When the neutral Pd vacancy (site 4 of 4) in BiPd₉V₂ (P4/mmm) (24 atoms/cell) is calculated with PBEsol, the density of states N(E) averaged over approximately EF ± 0.4 eV is 0.927 states/eV per atom, the spin polarization P close to the Fermi level is 52.02 %, the net spin magnetisation per cell is 4.902 μ_B and the maximum local spin moment is 1.239 μ_B. When the neutral La vacancy in Pd₃La₂MgAs₄ (P4̄m2) (40 atoms/cell) is calculated with r²SCAN-L, the density of states N(E) averaged over approximately EF ± 0.4 eV is 0.372 states/eV per atom.